Co₂Sn₃ (#116)
functional: r²SCAN
remark: doubtful
spin polarization near EF: -28.16 %
largest local magnetic moment (spin contribution): 1.054 Bohr magnetons

MnFe₆Ge (#187), uniaxial [11-20] strain of +1.2%
functional: r²SCAN
spin polarization near EF: -42.26 %
largest local magnetic moment (spin contribution): 3.388 Bohr magnetons
energy difference ΔE with respect to the unstrained lattice: -64.56 meV/atom
uniaxial normal stress (compression negative): -5.983 GPa

HfTiZr₄Ga₄ (#83)
functional: r²SCAN
spin polarization near EF: -7.31 %
largest local magnetic moment (spin contribution): 1.308 Bohr magnetons

FeWS₂Se₂ (#12), lattice parameters set to SnWS₂Se₂ values
functional: HSE06
remark: doubtful
spin polarization near EF: 66.94 %

Heusler NbCo₂Al
functional: PBEsol
remark: doubtful
spin polarization near EF: 41.46 %

La₂Rh₄CoBi₃ (#115)
functional: r²SCAN
remark: doubtful
spin polarization near EF: -1.23 %

Rb₂VBr₅ (#107), uniaxial [001] strain of -2.4%
functional: rSCAN
spin polarization near EF: 100 %
largest local magnetic moment (spin contribution): 1.899 Bohr magnetons

Co₅AlSi₄ (#123)
functional: OFR2
remark: doubtful
spin polarization near EF: -35.36 %